MoO₂Cl₂ on a Si(100)-(2×1) slab whose dimer atoms each carry one H, coverage 0.85 per nm², reacted: split into MoOHCl2 (with H from the surface, on Si) and O (on Si), 1 Mo-O bond opened by ωB97M-V//r2SCAN+rVV10 (remark: not checked against measurements; other products may be lower) => E_ads for reactive adsorption from the gas phase (negative if exothermic) -1.83 eV
CF₃ adsorbed on α-cristobalite SiO₂(101) with 2.4 –OSi(CH3)3 and 2.4 –OH per nm², coverage 0.61 per nm², reacted: split into C2H3F2 (with CH3 from the surface, unbound) and F (on Si), 1 C-F bond opened by rev-vdW-DF2//r2SCAN+rVV10 (remark: not checked against measurements; one of several forms of this termination; other products may be lower) => E_ads for reactive adsorption from the gas phase (negative if exothermic) -2.17 eV
WCl₆ on Ru(0001) with one hcp-hollow O per four surface Ru atoms in a (2×2) arrangement, coverage 0.99 per nm², reacted: split into WCl4 (on O and Ru) and 2 × Cl (on Ru), 2 W-Cl bonds opened by vdW-DF2 (remark: not checked against measurements) => E_ads for reactive adsorption from the gas phase (negative if exothermic) -3.74 eV
InMe3 adsorbed on Si0.5Ge0.5(100), with OH on each dimer's Si and H on its Ge, on alternate sides of the row, coverage 0.82 per nm², reacted: split into InC2H6 (on Ge and O) and CH3 (on Si), 1 In-C bond opened by ωB97M-V//r2SCAN+rVV10 (remark: not checked against measurements; one random arrangement of the alloy; other products may be lower) => E_ads for reactive adsorption from the gas phase (negative if exothermic) -1.46 eV
CH₂ adsorbed on the amorphous HfO₂ surface carrying 6.7 OH per square nanometre, coverage 0.84 per nm², reacted: CH3 (with H from the surface, on O) by RPBE-D3//r2SCAN+rVV10 (remark: not checked against measurements; one small patch, and a learned potential made the glass; other products may be lower) => E_ads for reactive adsorption from the gas phase (negative if exothermic) -3.91 eV
AlMe2Cl adsorbed on hydroxylated wurtzite ZnO(0001), with 5.6 bridging OH per nm², coverage 0.92 per nm², reacted: split into AlC2H6 (on O) and Cl (on Zn), 1 Al-Cl bond opened by HSE06-D3//r2SCAN+rVV10 (remark: not checked against measurements; the slab has an unscreened polarization field; counts from the monomer, though the vapour can be largely dimers; other products may be lower) => E_ads for reactive adsorption from the gas phase (negative if exothermic) -4.15 eV
SnCl₄ adsorbed on the clean W(110) surface, coverage 0.88 per nm², reacted: split into Sn (on W) and 4 × Cl (on W), 4 Sn-Cl bonds opened by r2SCAN+rVV10 (remark: this method missed its lab check) => E_ads for reactive adsorption from the gas phase (negative if exothermic) -8.15 eV
Si2Cl6 adsorbed on bare Ge(100), with buckled dimers (p(2×2)), coverage 0.78 per nm², reacted: split into Si2Cl5 (on Ge) and Cl (on Ge), 1 Si-Cl bond opened by r2SCAN+rVV10 (remark: this method missed its lab check; other products may be lower) => E_ads for reactive adsorption from the gas phase (negative if exothermic) -1.98 eV
HCl adsorption on AlN(0001) with F coverage of three quarters relative to the top Al atoms, coverage 1.00 per nm², reacted: split into Cl (on Al) and H (on F), 1 Cl-H bond opened by ωB97M-V//r2SCAN+rVV10 (remark: not checked against measurements; the slab has an unscreened polarization field; other products may be lower) => E_ads for reactive adsorption from the gas phase (negative if exothermic) -1.12 eV
CF adsorbed on amorphous Al2O3 with 7.2 OH per nm², coverage 0.90 per nm², reacted: split into C (on O) and F (on Al), 1 C-F bond opened by HSE06-D3//r2SCAN+rVV10 (remark: not checked against measurements; one small patch, and a learned potential made the glass; the surface is metastable, as it has a lower form; other products may be lower) => E_ads for reactive adsorption from the gas phase (negative if exothermic) -2.41 eV
XeF₂ adsorbed on the amorphous InGaZnO₄ surface carrying 6.9 OH per square nanometre, coverage 0.86 per nm², reacted: split into Xe (unbound), F (on Ga and Zn) and F (on Ga), 2 Xe-F bonds opened by r2SCAN+rVV10 (remark: not checked against measurements; one small patch, and a learned potential made the glass; the surface is metastable, as it has a lower form; other products may be lower) => E_ads for reactive adsorption from the gas phase (negative if exothermic) -1.99 eV